Relaxed structures from a DFT study of Zn on Ta's site at the 1/2⟨111⟩ edge dislocation in Ta (Im-3m)

They can include metastable forms and reference structures, such as a clean host or a free molecule. Learned potentials proposed many of the starting structures, and made any amorphous part.

The defect in the dipole's cell (Ta413Zn), relaxed in PBEsol with the first 233 atoms held:
414
Lattice="32.7401 0 0 0.522 27.8847 -2.6796 0 0 8.0389" pbc="T T T"
Ta 11.855 17.828 -1.352
Ta 6.124 22.392 -1.351
Ta 9.01 22.459 -1.354
Ta 11.891 22.471 -1.352
Ta 3.021 26.77 -1.357
Ta 6.016 26.922 -1.368
Ta 8.977 27.024 -1.365
Ta 6.289 17.736 -1.341
Ta 9.064 17.816 -1.35
Ta 11.919 27.045 -1.347
Ta 14.866 26.98 -1.337
Ta 6.184 5.792 -0.051
Ta 9.29 5.956 -0.074
Ta 5.526 10.532 -0.064
Ta 8.22 10.731 -0.057
Ta 0.45 1.016 0.001
Ta 18.372 1.148 -0.014
Ta 3.452 1.175 -0.011
Ta 6.456 1.334 -0.024
Ta 15.372 1.312 -0.002
Ta 9.433 1.44 -0.022
Ta 12.394 1.43 0
Ta 24.4 5.441 -0.013
Ta 27.278 5.415 -0.011
Ta 30.16 5.448 -0.01
Ta 0.31 5.53 -0.017
Ta 21.514 5.519 -0.007
Ta 3.221 5.647 -0.031
Ta 18.609 5.633 0.006
Ta 15.654 5.775 0.022
Ta 32.836 10.195 -0.029
Ta 2.827 10.346 -0.049
Ta 16.301 10.52 0.037
Ta 13.612 10.721 0.035
Ta 10.917 10.816 -0.008
Ta 5.425 15.317 -0.012
Ta 8.166 15.443 -0.017
Ta 13.68 15.44 -0.005
Ta 10.923 15.487 -0.01
Ta 5.278 20.05 0.007
Ta 8.097 20.133 -0.005
Ta 13.757 20.134 -0.019
Ta 10.927 20.164 -0.012
Ta 5.075 24.625 -0.025
Ta 8.014 24.724 -0.022
Ta 13.852 24.733 -0.004
Ta 10.933 24.766 -0.014
Ta 12.561 5.95 0.053
Ta 7.46 8.271 1.176
Ta 10.058 8.4 1.231
Ta 26.304 3.124 1.326
Ta 29.222 3.143 1.336
Ta 23.382 3.18 1.318
Ta 32.152 3.226 1.341
Ta 20.44 3.291 1.316
Ta 2.375 3.358 1.334
Ta 17.459 3.445 1.331
Ta 5.379 3.523 1.317
Ta 14.437 3.62 1.349
Ta 8.407 3.675 1.308
Ta 11.422 3.705 1.332
Ta 26.337 7.727 1.329
Ta 29.168 7.74 1.324
Ta 23.509 7.775 1.338
Ta 31.992 7.807 1.313
Ta 2.052 7.918 1.29
Ta 4.8 8.064 1.252
Ta 4.556 12.866 1.307
Ta 7.261 13.045 1.297
Ta 10 13.134 1.318
Ta 7.211 17.77 1.335
Ta 9.994 17.827 1.328
Ta 12.784 17.816 1.326
Ta 4.193 22.325 1.336
Ta 7.087 22.419 1.327
Ta 9.971 22.469 1.326
Ta 12.85 22.462 1.329
Ta 4.022 26.824 1.318
Ta 15.854 26.941 1.343
Ta 7.006 26.964 1.311
Ta 9.959 27.041 1.319
Ta 12.899 27.032 1.338
Ta 20.7 7.869 1.353
Ta 17.931 8 1.388
Ta 15.235 8.176 1.435
Ta 15.479 12.982 1.357
Ta 12.756 13.113 1.352
Ta 4.455 17.65 1.35
Ta 12.629 8.385 1.503
Ta 4.202 5.692 2.644
Ta 7.202 5.856 2.614
Ta 10.363 5.958 2.646
Ta 1.011 10.242 2.645
Ta 3.728 10.404 2.624
Ta 6.424 10.602 2.617
Ta 9.121 10.777 2.63
Ta 1.449 1.067 2.677
Ta 4.454 1.229 2.664
Ta 16.371 1.258 2.674
Ta 7.45 1.376 2.654
Ta 13.385 1.398 2.68
Ta 10.42 1.453 2.664
Ta 25.359 5.426 2.667
Ta 28.238 5.42 2.67
Ta 22.477 5.488 2.669
Ta 31.122 5.47 2.668
Ta 1.277 5.566 2.659
Ta 19.581 5.592 2.681
Ta 16.645 5.724 2.694
Ta 13.601 5.907 2.734
Ta 17.199 10.456 2.713
Ta 14.51 10.66 2.716
Ta 11.815 10.803 2.696
Ta 3.613 15.205 2.676
Ta 6.336 15.366 2.664
Ta 14.595 15.405 2.675
Ta 9.084 15.467 2.664
Ta 11.843 15.481 2.672
Ta 6.216 20.083 2.682
Ta 9.04 20.15 2.671
Ta 11.871 20.161 2.666
Ta 3.096 24.533 2.661
Ta 6.058 24.664 2.655
Ta 8.988 24.746 2.66
Ta 14.828 24.707 2.678
Ta 11.906 24.763 2.67
Ta 8.321 8.349 3.827
Ta 5.696 8.124 3.917
Ta 27.276 3.122 4.009
Ta 21.424 3.248 3.995
Ta 24.357 3.154 4
Ta 30.196 3.165 4.017
Ta 0.395 3.265 4.02
Ta 3.371 3.411 4.008
Ta 18.457 3.39 4.005
Ta 6.389 3.582 3.99
Ta 15.448 3.561 4.022
Ta 9.412 3.696 3.997
Ta 12.428 3.689 4.02
Ta 27.281 7.724 4.008
Ta 0.189 7.84 3.988
Ta 21.633 7.833 4.026
Ta 24.45 7.754 4.015
Ta 30.111 7.757 4.001
Ta 2.975 7.963 3.957
Ta 10.906 8.393 4.021
Ta 2.755 12.745 3.994
Ta 5.456 12.93 3.983
Ta 8.17 13.087 3.979
Ta 10.92 13.139 4.009
Ta 13.668 13.081 4.038
Ta 5.37 17.695 4.024
Ta 8.136 17.797 4.011
Ta 10.925 17.831 4.008
Ta 13.711 17.797 4.004
Ta 5.159 22.36 4.012
Ta 8.049 22.442 4.005
Ta 13.809 22.446 4.009
Ta 10.931 22.473 4.006
Ta 2.019 26.716 4.007
Ta 5.021 26.875 3.994
Ta 16.845 26.896 4.022
Ta 7.993 26.998 3.992
Ta 10.939 27.048 4.005
Ta 13.882 27.01 4.021
Ta 18.849 7.953 4.055
Ta 16.126 8.109 4.093
Ta 13.497 8.335 4.184
Ta 17.372 1.202 5.349
Ta 5.456 1.284 5.339
Ta 8.444 1.413 5.335
Ta 26.318 5.417 5.347
Ta 29.198 5.43 5.35
Ta 23.439 5.462 5.347
Ta 32.085 5.498 5.346
Ta 2.246 5.605 5.333
Ta 5.189 5.74 5.317
Ta 8.249 5.922 5.276
Ta 1.921 10.292 5.318
Ta 4.627 10.466 5.299
Ta 7.32 10.672 5.3
Ta 10.018 10.806 5.327
Ta 7.25 15.409 5.342
Ta 10.004 15.482 5.346
Ta 12.814 20.15 5.343
Ta 9.983 20.16 5.349
Ta 4.088 24.581 5.337
Ta 7.038 24.697 5.336
Ta 9.961 24.76 5.342
Ta 32.195 0.968 5.363
Ta 2.45 1.121 5.352
Ta 11.407 1.449 5.353
Ta 14.378 1.357 5.36
Ta 20.549 5.554 5.356
Ta 17.63 5.677 5.368
Ta 14.644 5.837 5.394
Ta 11.507 5.959 5.377
Ta 18.097 10.394 5.388
Ta 15.404 10.589 5.397
Ta 12.712 10.77 5.39
Ta 4.518 15.263 5.351
Ta 12.762 15.465 5.354
Ta 4.345 20.013 5.374
Ta 7.156 20.11 5.358
Ta 12.879 24.753 5.352
Ta 9.189 8.391 6.52
Ta 3.892 8.011 6.624
Ta 6.586 8.191 6.572
Ta 25.331 3.135 6.682
Ta 28.249 3.129 6.692
Ta 22.405 3.211 6.675
Ta 31.172 3.193 6.699
Ta 1.382 3.31 6.697
Ta 19.451 3.338 6.679
Ta 4.373 3.466 6.682
Ta 16.456 3.501 6.696
Ta 7.401 3.637 6.664
Ta 10.419 3.708 6.684
Ta 13.432 3.663 6.708
Ta 25.393 7.737 6.691
Ta 28.225 7.728 6.686
Ta 22.569 7.802 6.701
Ta 31.052 7.78 6.677
Ta 1.123 7.877 6.66
Ta 19.771 7.909 6.722
Ta 3.656 12.804 6.67
Ta 6.357 12.991 6.659
Ta 14.575 13.037 6.719
Ta 9.083 13.117 6.666
Ta 11.839 13.132 6.7
Ta 17.023 8.051 6.76
Ta 14.357 8.252 6.83
Ta 11.758 8.401 6.805
Ta 25.489 17.12 -1.387
Ta 22.813 17.304 -1.397
Ta 20.112 17.491 -1.386
Ta 17.392 17.649 -1.372
Ta 14.636 17.769 -1.359
Ta 26.729 21.902 -1.378
Ta 23.594 22.028 -1.378
Ta 20.583 22.204 -1.364
Ta 17.659 22.334 -1.355
Ta 14.77 22.426 -1.351
Ta 23.838 26.512 -1.365
Ta 20.849 26.678 -1.356
Ta 28.167 17.105 -1.327
Ta 30.869 17.239 -1.306
Ta 0.827 17.43 -1.308
Ta 3.541 17.599 -1.324
Ta 30.005 21.981 -1.301
Ta 33.036 22.151 -1.33
Ta 3.227 22.284 -1.34
Ta 26.798 26.422 -1.349
Ta 29.765 26.479 -1.337
Ta 32.757 26.612 -1.346
Ta 17.846 26.845 -1.34
Ta 24.681 19.538 -0.187
Ta 22.078 19.772 -0.085
Ta 19.354 19.933 -0.053
Ta 27.266 0.835 -0.006
Ta 24.329 0.87 -0.024
Ta 30.213 0.891 0.003
Ta 21.371 0.985 -0.029
Ta 24.497 10.091 -0.007
Ta 27.284 10.059 -0.012
Ta 30.071 10.096 -0.016
Ta 21.732 10.192 0.005
Ta 19 10.337 0.022
Ta 27.293 14.741 -0.017
Ta 24.544 14.818 -0.031
Ta 30.031 14.816 0.018
Ta 21.824 14.959 -0.036
Ta 32.742 14.971 0.011
Ta 2.707 15.149 0
Ta 19.13 15.148 -0.02
Ta 16.419 15.312 -0.01
Ta 27.249 19.494 0.046
Ta 2.488 19.925 0.031
Ta 16.573 20.053 -0.03
Ta 25.784 24.159 -0.008
Ta 28.815 24.188 -0.002
Ta 22.77 24.312 -0.021
Ta 31.843 24.32 -0.002
Ta 2.106 24.483 -0.015
Ta 19.765 24.492 -0.004
Ta 16.789 24.64 0.003
Ta 32.496 19.774 0.062
Ta 29.839 19.566 0.152
Ta 26.363 12.409 1.327
Ta 29.123 12.43 1.334
Ta 23.611 12.485 1.323
Ta 31.869 12.532 1.331
Ta 20.885 12.627 1.335
Ta 1.851 12.69 1.319
Ta 18.18 12.798 1.346
Ta 26.372 17.084 1.305
Ta 23.684 17.232 1.286
Ta 21.014 17.435 1.296
Ta 18.298 17.597 1.302
Ta 15.555 17.734 1.317
Ta 24.649 21.912 1.282
Ta 28.001 21.939 1.33
Ta 1.278 22.197 1.347
Ta 21.566 22.153 1.306
Ta 18.625 22.296 1.319
Ta 15.73 22.4 1.326
Ta 27.784 26.421 1.342
Ta 24.832 26.464 1.32
Ta 30.76 26.519 1.342
Ta 21.852 26.614 1.321
Ta 1.022 26.666 1.33
Ta 18.846 26.789 1.336
Ta 29.053 17.15 1.368
Ta 31.765 17.306 1.375
Ta 1.727 17.492 1.368
Ta 31.057 22.052 1.364
Zn 25.492 19.403 2.513
Ta 22.941 19.716 2.548
Ta 25.454 14.772 2.649
Ta 22.735 14.916 2.645
Ta 20.252 19.887 2.62
Ta 17.503 20.016 2.645
Ta 23.801 24.22 2.64
Ta 25.31 0.846 2.661
Ta 28.246 0.843 2.68
Ta 22.361 0.938 2.652
Ta 31.202 0.927 2.684
Ta 19.375 1.092 2.661
Ta 25.423 10.072 2.67
Ta 28.213 10.064 2.668
Ta 30.996 10.125 2.661
Ta 22.65 10.153 2.68
Ta 19.906 10.286 2.695
Ta 28.202 14.766 2.674
Ta 30.936 14.861 2.696
Ta 0.902 15.033 2.685
Ta 20.031 15.089 2.655
Ta 17.325 15.26 2.666
Ta 0.64 19.828 2.73
Ta 3.407 19.97 2.702
Ta 14.698 20.112 2.658
Ta 26.804 24.139 2.686
Ta 29.818 24.219 2.687
Ta 20.763 24.431 2.67
Ta 32.844 24.376 2.675
Ta 17.773 24.595 2.682
Ta 28.052 19.52 2.784
Ta 30.696 19.649 2.786
Ta 25.7 21.876 3.941
Ta 27.286 12.404 4.007
Ta 24.529 12.45 4
Ta 30.042 12.455 4.012
Ta 21.792 12.578 4.008
Ta 32.781 12.58 4.007
Ta 19.081 12.74 4.022
Ta 16.381 12.922 4.032
Ta 27.301 17.072 4.001
Ta 24.593 17.168 3.968
Ta 29.975 17.189 4.042
Ta 21.911 17.378 3.965
Ta 2.635 17.546 4.041
Ta 19.206 17.545 3.98
Ta 16.475 17.694 3.992
Ta 22.567 22.093 3.972
Ta 32.043 22.104 4.041
Ta 2.255 22.241 4.024
Ta 19.594 22.254 4
Ta 16.694 22.369 4.006
Ta 25.817 26.438 4.001
Ta 28.769 26.444 4.025
Ta 22.854 26.553 3.996
Ta 31.752 26.558 4.018
Ta 19.847 26.733 4.01
Ta 32.669 17.365 4.053
Ta 28.949 21.931 4.054
Ta 26.436 19.455 5.234
Ta 23.852 19.655 5.158
Ta 26.288 0.834 5.347
Ta 23.346 0.897 5.334
Ta 20.375 1.033 5.336
Ta 26.353 10.06 5.348
Ta 29.143 10.076 5.346
Ta 31.917 10.158 5.336
Ta 23.631 14.843 5.33
Ta 26.366 14.763 5.341
Ta 20.927 15.029 5.33
Ta 18.228 15.203 5.343
Ta 21.182 19.833 5.277
Ta 18.431 19.979 5.321
Ta 15.636 20.085 5.335
Ta 24.798 24.194 5.333
Ta 1.108 24.428 5.349
Ta 21.773 24.369 5.346
Ta 29.229 0.865 5.361
Ta 23.571 10.12 5.356
Ta 20.816 10.236 5.369
Ta 29.123 14.782 5.372
Ta 31.841 14.913 5.373
Ta 1.805 15.09 5.362
Ta 15.508 15.361 5.352
Ta 31.605 19.708 5.443
Ta 1.567 19.877 5.399
Ta 27.794 24.163 5.357
Ta 30.821 24.26 5.365
Ta 18.767 24.546 5.358
Ta 15.807 24.676 5.361
Ta 28.997 19.514 5.495
Ta 25.445 12.427 6.682
Ta 28.205 12.408 6.69
Ta 22.701 12.525 6.684
Ta 30.955 12.491 6.692
Ta 0.946 12.632 6.683
Ta 19.982 12.685 6.698
Ta 17.28 12.858 6.708

The defect in the dipole's cell (Ta413Zn), relaxed in PBEsol with the first 232 atoms held:
414
Lattice="32.7401 0 0 0.522 27.8847 -2.6796 0 0 8.0389" pbc="T T T"
Ta 11.855 17.828 -1.352
Ta 14.636 17.769 -1.359
Ta 14.77 22.425 -1.352
Ta 9.01 22.459 -1.354
Ta 11.891 22.471 -1.352
Ta 6.016 26.922 -1.368
Ta 8.977 27.024 -1.365
Ta 6.289 17.736 -1.341
Ta 9.064 17.816 -1.35
Ta 11.919 27.045 -1.347
Ta 14.866 26.98 -1.337
Ta 6.184 5.792 -0.051
Ta 9.29 5.956 -0.074
Ta 5.526 10.532 -0.064
Ta 8.22 10.731 -0.057
Ta 18.372 1.148 -0.014
Ta 6.456 1.334 -0.024
Ta 15.372 1.312 -0.002
Ta 9.433 1.44 -0.022
Ta 12.394 1.43 0
Ta 24.4 5.441 -0.013
Ta 30.16 5.448 -0.01
Ta 0.31 5.53 -0.017
Ta 21.514 5.519 -0.007
Ta 3.221 5.647 -0.031
Ta 18.609 5.633 0.006
Ta 15.654 5.775 0.022
Ta 24.496 10.09 -0.008
Ta 27.282 10.057 -0.012
Ta 30.071 10.093 -0.016
Ta 21.73 10.191 0.004
Ta 32.836 10.195 -0.029
Ta 2.827 10.346 -0.049
Ta 18.999 10.337 0.022
Ta 16.301 10.52 0.037
Ta 13.612 10.721 0.035
Ta 10.917 10.816 -0.008
Ta 5.425 15.317 -0.012
Ta 16.416 15.313 -0.011
Ta 8.166 15.443 -0.017
Ta 13.68 15.44 -0.005
Ta 10.923 15.487 -0.01
Ta 8.097 20.133 -0.005
Ta 13.757 20.134 -0.019
Ta 16.574 20.053 -0.031
Ta 10.927 20.164 -0.012
Ta 16.786 24.638 0.001
Ta 8.014 24.724 -0.022
Ta 13.852 24.733 -0.004
Ta 10.933 24.766 -0.014
Ta 12.561 5.95 0.053
Ta 7.46 8.271 1.176
Ta 10.058 8.4 1.231
Ta 20.44 3.291 1.316
Ta 2.375 3.358 1.334
Ta 17.459 3.445 1.331
Ta 5.379 3.523 1.317
Ta 14.437 3.62 1.349
Ta 8.407 3.675 1.308
Ta 11.422 3.705 1.332
Ta 26.337 7.727 1.329
Ta 29.168 7.74 1.324
Ta 23.509 7.775 1.338
Ta 31.992 7.807 1.313
Ta 2.052 7.918 1.29
Ta 4.8 8.064 1.252
Ta 20.884 12.626 1.33
Ta 1.853 12.686 1.319
Ta 18.179 12.797 1.345
Ta 4.556 12.866 1.307
Ta 7.261 13.045 1.297
Ta 10 13.134 1.318
Ta 15.557 17.735 1.316
Ta 7.211 17.77 1.335
Ta 9.994 17.827 1.328
Ta 12.784 17.816 1.326
Ta 7.087 22.419 1.327
Ta 15.732 22.398 1.326
Ta 9.971 22.469 1.326
Ta 12.85 22.462 1.329
Ta 15.854 26.941 1.343
Ta 7.006 26.964 1.311
Ta 9.959 27.041 1.319
Ta 12.899 27.032 1.338
Ta 20.7 7.869 1.353
Ta 17.931 8 1.388
Ta 15.235 8.176 1.435
Ta 15.479 12.982 1.357
Ta 12.756 13.113 1.352
Ta 12.629 8.385 1.503
Ta 4.202 5.692 2.644
Ta 7.202 5.856 2.614
Ta 10.363 5.958 2.646
Ta 1.011 10.242 2.645
Ta 3.728 10.404 2.624
Ta 6.424 10.602 2.617
Ta 9.121 10.777 2.63
Ta 4.454 1.229 2.664
Ta 16.371 1.258 2.674
Ta 7.45 1.376 2.654
Ta 13.385 1.398 2.68
Ta 10.42 1.453 2.664
Ta 25.359 5.426 2.667
Ta 22.477 5.488 2.669
Ta 31.122 5.47 2.668
Ta 1.277 5.566 2.659
Ta 19.581 5.592 2.681
Ta 16.645 5.724 2.694
Ta 13.601 5.907 2.734
Ta 25.423 10.071 2.669
Ta 28.213 10.061 2.667
Ta 30.996 10.12 2.661
Ta 22.649 10.151 2.679
Ta 19.905 10.285 2.695
Ta 17.199 10.456 2.713
Ta 14.51 10.66 2.716
Ta 11.815 10.803 2.696
Ta 17.322 15.259 2.665
Ta 6.336 15.366 2.664
Ta 14.595 15.405 2.675
Ta 9.084 15.467 2.664
Ta 11.843 15.481 2.672
Ta 9.04 20.15 2.671
Ta 14.699 20.112 2.657
Ta 11.871 20.161 2.666
Ta 8.988 24.746 2.66
Ta 14.828 24.707 2.678
Ta 11.906 24.763 2.67
Ta 8.321 8.349 3.827
Ta 5.696 8.124 3.917
Ta 3.371 3.411 4.008
Ta 18.457 3.39 4.005
Ta 6.389 3.582 3.99
Ta 15.448 3.561 4.022
Ta 9.412 3.696 3.997
Ta 12.428 3.689 4.02
Ta 27.281 7.724 4.008
Ta 0.189 7.84 3.988
Ta 21.633 7.833 4.026
Ta 24.45 7.754 4.015
Ta 30.111 7.757 4.001
Ta 2.975 7.963 3.957
Ta 10.906 8.393 4.021
Ta 2.755 12.745 3.994
Ta 19.079 12.739 4.021
Ta 5.456 12.93 3.983
Ta 16.379 12.921 4.033
Ta 8.17 13.087 3.979
Ta 10.92 13.139 4.009
Ta 13.668 13.081 4.038
Ta 16.476 17.695 3.991
Ta 8.136 17.797 4.011
Ta 10.925 17.831 4.008
Ta 13.711 17.797 4.004
Ta 8.049 22.442 4.005
Ta 13.809 22.446 4.009
Ta 10.931 22.473 4.006
Ta 16.845 26.896 4.022
Ta 7.993 26.998 3.992
Ta 10.939 27.048 4.005
Ta 13.882 27.01 4.021
Ta 18.849 7.953 4.055
Ta 16.126 8.109 4.093
Ta 13.497 8.335 4.184
Ta 17.372 1.202 5.349
Ta 5.456 1.284 5.339
Ta 8.444 1.413 5.335
Ta 26.318 5.417 5.347
Ta 29.198 5.43 5.35
Ta 23.439 5.462 5.347
Ta 32.085 5.498 5.346
Ta 2.246 5.605 5.333
Ta 5.189 5.74 5.317
Ta 8.249 5.922 5.276
Ta 26.352 10.06 5.348
Ta 29.143 10.073 5.346
Ta 31.918 10.155 5.336
Ta 1.921 10.292 5.318
Ta 4.627 10.466 5.299
Ta 7.32 10.672 5.3
Ta 10.018 10.806 5.327
Ta 18.225 15.203 5.339
Ta 7.25 15.409 5.342
Ta 10.004 15.482 5.346
Ta 12.814 20.15 5.343
Ta 15.638 20.085 5.333
Ta 9.983 20.16 5.349
Ta 7.038 24.697 5.336
Ta 9.961 24.76 5.342
Ta 11.407 1.449 5.353
Ta 14.378 1.357 5.36
Ta 20.549 5.554 5.356
Ta 17.63 5.677 5.368
Ta 14.644 5.837 5.394
Ta 11.507 5.959 5.377
Ta 23.571 10.117 5.355
Ta 20.815 10.236 5.369
Ta 18.097 10.394 5.388
Ta 15.404 10.589 5.397
Ta 12.712 10.77 5.39
Ta 4.518 15.263 5.351
Ta 15.508 15.362 5.352
Ta 12.762 15.465 5.354
Ta 7.156 20.11 5.358
Ta 15.805 24.675 5.359
Ta 12.879 24.753 5.352
Ta 9.189 8.391 6.52
Ta 3.892 8.011 6.624
Ta 6.586 8.191 6.572
Ta 1.382 3.31 6.697
Ta 19.451 3.338 6.679
Ta 4.373 3.466 6.682
Ta 16.456 3.501 6.696
Ta 7.401 3.637 6.664
Ta 10.419 3.708 6.684
Ta 13.432 3.663 6.708
Ta 25.393 7.737 6.691
Ta 28.225 7.728 6.686
Ta 22.569 7.802 6.701
Ta 31.052 7.78 6.677
Ta 1.123 7.877 6.66
Ta 19.771 7.909 6.722
Ta 19.98 12.682 6.695
Ta 3.656 12.804 6.67
Ta 17.279 12.858 6.708
Ta 6.357 12.991 6.659
Ta 14.575 13.037 6.719
Ta 9.083 13.117 6.666
Ta 11.839 13.132 6.7
Ta 17.023 8.051 6.76
Ta 14.357 8.252 6.83
Ta 11.758 8.401 6.805
Ta 25.499 17.12 -1.402
Ta 22.805 17.295 -1.406
Ta 20.112 17.49 -1.395
Ta 17.392 17.649 -1.372
Ta 23.551 22.044 -1.397
Ta 26.645 21.952 -1.42
Ta 20.575 22.206 -1.373
Ta 17.658 22.331 -1.36
Ta 6.123 22.392 -1.35
Ta 26.807 26.43 -1.352
Ta 23.825 26.532 -1.364
Ta 29.771 26.484 -1.356
Ta 20.836 26.684 -1.352
Ta 3.018 26.768 -1.358
Ta 28.188 17.115 -1.329
Ta 30.885 17.216 -1.298
Ta 0.84 17.421 -1.298
Ta 3.547 17.598 -1.321
Ta 29.958 21.97 -1.287
Ta 33.02 22.147 -1.317
Ta 3.224 22.284 -1.338
Ta 32.751 26.598 -1.344
Ta 17.841 26.845 -1.34
Ta 24.725 19.537 -0.198
Ta 22.089 19.775 -0.096
Ta 19.362 19.929 -0.058
Ta 27.271 0.838 -0.011
Ta 24.332 0.876 -0.022
Ta 30.214 0.891 -0.001
Ta 0.447 1.012 -0.002
Ta 21.368 0.989 -0.023
Ta 3.451 1.175 -0.012
Ta 27.279 5.416 -0.012
Ta 24.543 14.806 -0.045
Ta 27.286 14.764 -0.015
Ta 30.032 14.81 0.019
Ta 21.83 14.964 -0.038
Ta 32.748 14.956 0.017
Ta 2.711 15.145 0.002
Ta 19.128 15.145 -0.026
Ta 27.308 19.564 -0.041
Ta 2.494 19.925 0.04
Ta 5.279 20.049 0.008
Ta 25.778 24.195 -0.02
Ta 28.79 24.221 -0.027
Ta 22.761 24.317 -0.019
Ta 31.802 24.29 -0.002
Ta 2.093 24.476 -0.015
Ta 19.753 24.496 -0.007
Ta 5.073 24.625 -0.025
Ta 32.512 19.759 0.087
Ta 29.899 19.532 0.191
Ta 26.304 3.125 1.329
Ta 29.222 3.142 1.332
Ta 23.383 3.178 1.32
Ta 32.154 3.226 1.339
Ta 26.364 12.413 1.323
Ta 29.12 12.428 1.332
Ta 23.613 12.482 1.32
Ta 31.868 12.523 1.332
Ta 26.398 17.111 1.287
Ta 23.701 17.223 1.279
Ta 21.009 17.427 1.278
Ta 18.302 17.599 1.301
Ta 24.562 21.965 1.259
Zn 27.834 21.994 1.313
Ta 21.546 22.155 1.3
Ta 4.193 22.325 1.337
Ta 18.623 22.292 1.316
Ta 27.788 26.418 1.33
Ta 24.835 26.472 1.325
Ta 30.749 26.493 1.329
Ta 21.843 26.623 1.324
Ta 1.009 26.653 1.33
Ta 4.018 26.822 1.317
Ta 18.84 26.791 1.336
Ta 29.085 17.138 1.376
Ta 31.783 17.274 1.379
Ta 1.741 17.482 1.377
Ta 4.457 17.648 1.351
Ta 31.019 22.004 1.395
Ta 1.275 22.191 1.353
Ta 25.579 19.484 2.483
Ta 25.456 14.782 2.64
Ta 22.732 14.904 2.637
Ta 20.028 15.087 2.649
Ta 22.98 19.711 2.56
Ta 20.278 19.881 2.609
Ta 17.508 20.014 2.643
Ta 28.253 0.849 2.672
Ta 22.357 0.942 2.656
Ta 25.312 0.85 2.661
Ta 31.204 0.921 2.682
Ta 1.446 1.063 2.676
Ta 19.371 1.093 2.662
Ta 28.239 5.419 2.668
Ta 28.204 14.77 2.677
Ta 30.941 14.843 2.702
Ta 0.909 15.02 2.691
Ta 3.613 15.204 2.677
Ta 28.164 19.577 2.736
Ta 0.672 19.822 2.746
Ta 3.415 19.97 2.707
Ta 6.215 20.083 2.682
Ta 26.787 24.195 2.676
Ta 29.796 24.211 2.675
Ta 23.779 24.257 2.654
Ta 20.749 24.44 2.667
Ta 32.818 24.352 2.672
Ta 3.088 24.53 2.66
Ta 17.769 24.595 2.68
Ta 6.057 24.664 2.654
Ta 30.76 19.577 2.853
Ta 25.614 21.941 3.948
Ta 27.276 3.121 4.008
Ta 21.426 3.245 3.995
Ta 24.359 3.15 4.001
Ta 30.195 3.16 4.015
Ta 0.394 3.262 4.019
Ta 24.528 12.449 3.998
Ta 27.283 12.409 4.005
Ta 30.038 12.45 4.014
Ta 21.791 12.573 4.005
Ta 32.779 12.572 4.009
Ta 27.296 17.106 3.993
Ta 24.6 17.169 3.957
Ta 21.908 17.366 3.956
Ta 2.64 17.543 4.049
Ta 19.209 17.547 3.973
Ta 5.37 17.695 4.024
Ta 22.543 22.11 3.97
Ta 32.022 22.083 4.048
Ta 2.245 22.242 4.026
Ta 19.595 22.25 3.991
Ta 5.159 22.361 4.013
Ta 16.694 22.366 4.003
Ta 28.769 26.436 4.007
Ta 25.81 26.466 4.008
Ta 22.838 26.571 3.999
Ta 31.758 26.556 4.018
Ta 2.017 26.714 4.006
Ta 19.838 26.737 4.012
Ta 5.018 26.874 3.994
Ta 29.984 17.155 4.063
Ta 32.68 17.349 4.067
Ta 28.952 21.956 4.08
Ta 26.46 19.502 5.207
Ta 23.856 19.643 5.198
Ta 26.29 0.843 5.344
Ta 23.345 0.902 5.333
Ta 20.371 1.038 5.337
Ta 23.635 14.85 5.312
Ta 26.369 14.768 5.331
Ta 20.929 15.027 5.325
Ta 21.186 19.831 5.277
Ta 18.437 19.974 5.313
Ta 24.776 24.222 5.333
Ta 27.787 24.167 5.345
Ta 1.091 24.421 5.348
Ta 21.75 24.385 5.344
Ta 4.085 24.58 5.337
Ta 29.232 0.859 5.355
Ta 32.193 0.962 5.359
Ta 2.449 1.119 5.352
Ta 29.118 14.787 5.369
Ta 31.846 14.894 5.382
Ta 1.809 15.085 5.365
Ta 1.578 19.877 5.413
Ta 4.346 20.013 5.376
Ta 30.8 24.247 5.359
Ta 18.757 24.547 5.356
Ta 29.016 19.523 5.517
Ta 31.624 19.698 5.486
Ta 25.331 3.135 6.684
Ta 28.249 3.128 6.688
Ta 22.404 3.212 6.676
Ta 31.172 3.19 6.696
Ta 25.446 12.425 6.679
Ta 28.203 12.414 6.688
Ta 22.7 12.524 6.681
Ta 30.954 12.481 6.694
Ta 0.947 12.628 6.683
